With optB88-vdW, we obtain for the (100) W<sub>5</sub>Mo surface (space group C2/m) (18.9 Å film) a calculated band gap of 0.0 eV. With PET-MAD-S 1.6 (machine-learned potential), we obtain for BaPdP (space group I4<sub>1</sub>md) a formation energy of -1.1 eV atom⁻¹. Calculations on a neutral gallium self-interstitial (Ga<sub>i</sub>) in Pt<sub>3</sub>GaO<sub>8</sub> (space group R-3m) (24-atom cell, from the pure elements) with MACE-MPA-0 (machine-learned potential) (remark: doubtful: it includes the strain energy of another functional's geometry) yield a ΔE<sub>f</sub> of -1.6 eV. Calculations on the (010) SrSnS<sub>2</sub> surface (space group Cm) (5.9 Å film) with MS2 yield a calculated min. direct gap of 1.919 eV. Calculations on IrCo<sub>2</sub>Pt (space group P4/nmm) with PBEsol yield a mean density of states in a window of roughly ±0.2 eV centred on E<sub>F</sub> of 1.467 states/eV per atom, a spin polarization near the Fermi level of -4.63 %, an isotropic shear modulus μ (Hill approximation) of 128.7 GPa, an isotropic Young's modulus in the Voigt–Reuss–Hill (VRH) scheme of 331.4 GPa, an elastic modulus C<sub>11</sub> of 373.4 GPa and an elastic modulus C<sub>12</sub> of 219.1 GPa. With r2SCAN, we obtain for neutral chromium on the vanadium site (Cr<sub>V</sub>) (8-fold site) in V<sub>4</sub>W<sub>3</sub>Cr (space group P4/mmm) (32-atom cell, from the pure elements) a ΔE<sub>f</sub> of 0.3 eV. Calculations on substitutional gallium on the aluminum site (GaAl) in Y<sub>3</sub>AlC<sub>3</sub> (space group Pmma) (1 in 4) with LDA yield a mean density of states in a window of roughly ±0.4 eV centred on E<sub>F</sub> of 0.319 states/eV per atom. With LDA, we obtain for Cd substituting for Sb in alpha-Cs3Sb2Cl9 (space group P-3m1) (25% Cd) (remark: doubtful) a net μ<sub>spin</sub> per cell of 0.283 μB and a largest on-site spin moment of 0.031 μB. With r2SCAN, we obtain for W substituting for Zr in ZrInSeS (space group R3m) (1 in 7) (remark: doubtful: the cells may differ in a second way, such as a distortion that only some of them made, so their differences needn't come from the stated change) a mean density of states in a window of roughly ±0.4 eV centred on E<sub>F</sub> of 0.375 states/eV per atom. Calculations on the (100) Y<sub>2</sub>Sb surface (space group P4/nmm) (6.6 Å film) with HSE06 (remark: doubtful: it includes the strain energy of another functional's geometry) yield a surface energy σ of 1.0 J/m^2. With HSE12, we obtain for the (11-20) Ti<sub>2</sub>Ru<sub>4</sub>PtAl<sub>3</sub> surface (space group R3m) (4.3 Å film) a vacuum work function of 4.6 eV. Calculations on Zr<sub>6</sub>MnSnPb (space group P-6) with HISS yield a mean density of states in a window of roughly ±0.4 eV centred on E<sub>F</sub> of 0.710 states/eV per atom and an enthalpy of mixing ΔH<sub>mix</sub> from the P-62m end members Zr<sub>6</sub>MnSn<sub>2</sub> and Zr<sub>6</sub>MnPb<sub>2</sub> of -0.418 meV per atom. Calculations on Ba<sub>3</sub>CaSr<sub>4</sub>Cd<sub>8</sub> (space group R3m) with PET-OMat-S (machine-learned potential) (remark: doubtful: it relaxed to a cell whose proportions differ from the given one's by over 8%) yield a max. Γ phonon freq. (computed cell) of 141.0 1/cm and an enthalpy of mixing ΔH<sub>mix</sub> from the R3m end members BaSrCd<sub>2</sub> and CaSrCd<sub>2</sub> of 11.88 meV per atom. With SevenNet-0 (machine-learned potential), we obtain for substitutional aluminum on the titanium site (AlTi) in anti-CdI2-type dititanium oxide (1 in 18) a substitution energy of 1.1 eV. With r2SCAN, we obtain for Ca<sub>4</sub>Al<sub>3</sub>GaO<sub>10</sub> (space group Cm) a mass density of 3.789 g cm⁻³, a ⟨d<sub>NN</sub>⟩ of 1.936 Å, an a-axis length of 7.522 Å, a cell length b of 14.59 Å, a c-axis length of 5.238 Å and an angle β between the conventional lattice vectors a and c of 134.1 °. Calculations on the (101) Sc<sub>3</sub>NiZn<sub>2</sub> surface (space group P4/mmm) (12.3 Å film) with SG4 yield a mean density of states in a window of roughly ±0.2 eV centred on E<sub>F</sub> of 0.819 states/eV per atom. Calculations on Br substituting for Te (next to 3 In) in In3GaTeSe3 (space group Cm) (1 in 6) with r2SCAN+D3(BJ)-ATM (remark: doubtful: it includes the strain energy of another functional's geometry) yield a substitution energy of 0.1 eV. With MACE-MPA-0 (machine-learned potential), we obtain for substitutional vanadium on the manganese site in ZrTi<sub>3</sub>Mn<sub>2</sub> (space group P4/mmm) (1 in 8) a substitution energy of 1.0 eV. With HSE06, we obtain for a neutral aluminum monovacancy (VAl) (next to 2 As and 2 P) in Ga<sub>2</sub>AlP<sub>2</sub>As (space group Pmm2) (24-atom cell) a calculated widest gap in the density of states around E<sub>F</sub> of 1.457 eV and a calculated electronic gap between occupied and empty levels of 0.000 eV. Calculations on substitutional scandium on the lanthanum site (ScLa) (next to 4 Ag, 6 La and 4 Zn) in La<sub>4</sub>AgZn<sub>3</sub> (space group P4/mmm) (1 in 16) with r2SCAN+SOC yield a mean density of states in a window of roughly ±0.4 eV centred on E<sub>F</sub> of 0.906 states/eV per atom. With HSE06, we obtain for La<sub>3</sub>Ga<sub>4</sub> (space group Immm) a calculated band gap of 0.0 eV. Calculations on NbRhP (space group Pnma) with PBEsol yield a cell volume per atom of 14 Å^3/atom. With LDA, we obtain for the (110) Mg<sub>2</sub>SeTe surface (space group P4/mmm) (11.4 Å film) a calculated band gap of 1.0 eV. With MS-B86bl, we obtain for the (110) CaIn<sub>3</sub>Bi<sub>2</sub> surface (space group C2/c) (11.2 Å film) a mean density of states in a window of roughly ±0.2 eV centred on E<sub>F</sub> of 0.292 states/eV per atom. Calculations on Sn substituting for Bi in BiCrS3 (space group P-1) (1 in 6) with LDA (remark: doubtful: the moment doesn't fit the electron count, so bands are partly filled on this k-mesh) yield a calculated electronic gap between occupied and empty levels of 0.000 eV. With PBEsol, we obtain for the (10-11) aluminum surface (space group R-3m) (12.2 Å film) a calculated band gap of 0.0 eV. As measured, bulk Al (phase not stated) has a band gap of 0 eV (a metal, no gap). Calculations on Sb2TeSeBr2 (space group Pm) with LDA yield an enthalpy of mixing ΔH<sub>mix</sub> from the P3m1 end members SbTeBr and SbSeBr of 4.676 meV per atom. Calculations on a neutral cadmium monovacancy (VCd) (site 3 of 3) in Cd<sub>3</sub>Ga<sub>2</sub>GeO<sub>8</sub> (space group Cm) (28-atom cell) with PBEsol yield a calculated electronic gap between occupied and empty levels of 0.000 eV. Calculations on the (110) Mg<sub>4</sub>In<sub>2</sub>N surface (space group I4<sub>1</sub>/amd) (6.2 Å film) with LDA yield a mean density of states in a window of roughly ±0.2 eV centred on E<sub>F</sub> of 0.424 states/eV per atom. With vdW-DF-C09, we obtain for substitutional germanium on the titanium site (GeTi) in HfZrTi<sub>2</sub>N<sub>4</sub> (space group P4/mmm) (1 in 8) a mean density of states in a window of roughly ±0.4 eV centred on E<sub>F</sub> of 0.396 states/eV per atom. Calculations on the (110) Ti<sub>4</sub>Nb<sub>4</sub>Ir surface (space group I4/mmm) (13.6 Å film) with HSE06 yield a calculated band gap of 0.0 eV. Calculations on a neutral ruthenium monovacancy (VRu) (next to 1 Ni, 5 Ru and 7 Ta) in Ta<sub>5</sub>Ru<sub>6</sub>Ni (space group Immm) (24-atom cell) with HSE06 yield a mean density of states in a window of roughly ±0.4 eV centred on E<sub>F</sub> of 0.313 states/eV per atom.